r2SCAN gives K₂O₆BrCl (R3m, #160) (+1.2% [1-100] uniaxial strain) a calculated Eg (direct) of 4.803 eV. r2SCAN predicts that FeTa₂O₆ (iron tantalum oxide) (P4₂/mnm, #136) (AFM, alternating (001) planes) has a calculated Eg (direct) of 0.903 eV. PBE predicts that Ruddlesden–Popper Sr₃Ti₂O₇ (I4/mmm, #139) (+1% isotropic strain within the (001) plane) has a calculated Eg (direct) of 2.160 eV. optB88-vdW gives PbGe4Se3Te2 (R3m) (+2.4% biaxial strain in the (0001) plane) a calculated Eg (direct) of 0.790 eV. PBE0@PBE gives a two-dimensional (2D) nanosheet of Bi₂InSbS₆ a calculated Eg (direct) of 2.438 eV. B3PW91 predicts that B2 CsCl has a calculated Eg (direct) of 7.132 eV. In the lab, it shows a band gap of 8.3 eV. HSE03 predicts that a two-dimensional (2D) nanosheet of HfTiS₂Se₂ (+1.6% in-plane biaxial strain) has a calculated Eg (direct) of 0.902 eV. LAK predicts that cinnabar-type HgSe (+0.75% isotropic strain within the (0001) plane) has a calculated Eg (direct) of 1.128 eV. Experiment gives unstrained HgSe (F-43m) a band gap of 0.0 eV (zero-gap material). PBE0+D3(BJ) predicts that Y₃In₂Al₂GaN₈ (Cm, #8) (-1.2% [100] uniaxial strain) has a calculated Eg (direct) of 3.265 eV. PBE0@PBE predicts that Be2Cd4SeTe5 (Pmm2) has a calculated Eg (direct) of 2.464 eV. LDA gives Li₈SnO₆ (lithium tin oxide) (P6₃cm, #185) a calculated Eg (direct) of 2.520 eV. RPBE predicts that Li₇NbO₆ (lithium niobium oxide) (R3, #146) has a calculated Eg (direct) of 4.093 eV.